Computed values

With r²SCAN, we obtain for Ag2ZnSn (space group P4/mmm) (remark: elastically unstable) a single-crystal elastic constant C11 of 123 GPa, a single-crystal elastic constant C12 of 43.6 GPa, a single-crystal elastic constant C13 of 67.1 GPa, a single-crystal elastic constant C33 of 85.6 GPa, a single-crystal elastic constant C44 of -11.2 GPa and a single-crystal elastic constant C66 of 24.5 GPa.
Calculations on CrMnRhGa (space group F-43m, #216) with r²SCAN yield a Ga 4s electron count per atom (filled states) of 1.2, an occupied Ga 4s band center relative to the Fermi level of -7.35 eV, a Ga 4p electron count per atom (filled states) of 2.6 and an occupied Ga 4p band center relative to the Fermi level of -3.63 eV.